Computed values

DFT (PBEsol) run on cubic WMnFeAl intermetallic in F-43m, (110) surface plane, 4.1 Å thick film finished: magnetic moment = 0.50 μ_B/atom
optB88-vdW run on (110) tetragonal ordered Zr2.5Ti0.5Zn2 surface in P4/mmm, 4.6 Å thick film finished: density of states N(E) averaged over approximately EF ± 0.2 eV = 1.052 states/eV per atom
r2SCAN+D3(BJ)-ATM run on trigonal Sn4TaS7Se3 in P3m1, neutral S self-interstitial (S_{i}), 45-site supercell finished: density of states N(E) averaged over approximately EF ± 0.4 eV = 0.161 states/eV per atom
r2SCAN meta-GGA run on MoIr2Co in Cmcm, Rh substituting for Co, 1 in 8 finished: density of states N(E) averaged over approximately EF ± 0.4 eV = 0.799 states/eV per atom
HSE06 hybrid DFT run on (110) monoclinic lanthanum silver tin germanide La3Ag4Sn2Ge2 surface in C2/m, 6.5 Å thick film finished: vacuum work function = 3.35 eV
r2SCAN meta-GGA run on MgNi2P2 in I4/mmm, Pt substituting for Ni, 1 in 10 finished: lattice parameter along the a axis = 3.860 Å, c lattice constant = 8.998 Å, mean dopant–neighbour distance over the 4 closest atoms = 2.400 Å, lattice volume change on a per-atom basis = 2.316 %
DFT-LDA run on NbRuNiAl in I-4m2, Ir substituting for Ru, 1 in 8 finished: density of states N(E) averaged over approximately EF ± 0.4 eV = 0.694 states/eV per atom
N12 run on tetragonal titanium oxide Ti3O4 in I4/mmm, F substituting for O (FO) (4-fold site), 1 of 20 replaced finished: density of states N(E) averaged over approximately EF ± 0.4 eV = 0.438 states/eV per atom
r2SCAN+rVV10+SOC run on trigonal lead tin sulfide PbSnS2 in P-3m1 (remark: doubtful: it includes the strain energy of another functional's geometry) finished: formation energy = -0.55 eV per atom
HLE17 run on monoclinic hafnium zirconium titanium selenide Hf2ZrTiSe8 in C2/m, free-standing 2D crystal, 3-layer slab finished: electron affinity = 6.62 eV
HSE06 hybrid DFT run on monoclinic CoAgCs2I5Cl in Cm finished: theoretical VBM–CBM gap = 1.62 eV
rev-vdW-DF2 run on triclinic beryllium selenide BeSe17 in P1 finished: lattice parameter b = 7.092 Å, c lattice constant = 10.07 Å
HSE12 run on Mg2Ga in R32, (10-10) surface, 7.7 Å film (remark: doubtful: it includes the strain energy of another functional's geometry) finished: surface energy γ = 0.68 J m-2
r2SCAN meta-GGA run on monoclinic indium gallium aluminum arsenide In2Ga2Al3As7 in Cm, Sb substituting for As (SbAs) (site 3 of 4), 1 of 14 replaced finished: lattice parameter along the a axis = 7.121 Å, lattice parameter b = 28.93 Å, c lattice constant = 4.116 Å, mean dopant–neighbour distance over the 4 closest atoms = 2.684 Å, lattice volume change on a per-atom basis = 1.784 %
HISS run on monoclinic ordered Pt2Al2.5In0.5 in Cm finished: theoretical VBM–CBM gap = 0.00 eV
r2SCAN meta-GGA run on (11-20) hexagonal manganese molybdenum phosphide MnMoP2 surface in P63/mmc, 6.4 Å thick film (remark: doubtful: the cell isn't fully relaxed) finished: vacuum work function = 4.67 eV